Simulation summary

DD-PBE0 on HSE06 geometries predicts that Pt on Al's site in α-Al2O3 (R-3c) (charge 0, spin 1/2, about C1 symmetry, nucleus: Pt with 6 O at 2.00 to 2.19 Å, part of the defect and with the most spin) (remark: transition-metal guests' couplings missed their lab check; much of the isotropic part may be the PAW potential's error; the orbital term is left out, and may be large) has an isotropic hfcc for ¹⁹⁵Pt of -687 MHz.